Computed values

Formula  System  Theory  Remark  Typical d_NN(Si–Si) [Å]  Typical Si–C distance (closest C to each Si) [Å]  Typical Si–W distance (closest W to each Si) [Å]  Typical d_NN(C–C) [Å]  Typical C–W distance (closest W to each C) [Å]  Typical d_NN(W–W) [Å]
amorphous phase of W₄₈Si₁₂C₄₀  from a melt-quench simulation  GGA-PBEsol  some light atoms bonded to each other; a learned potential made the glass  2.61  2.01  2.51  2.75  2.07  2.76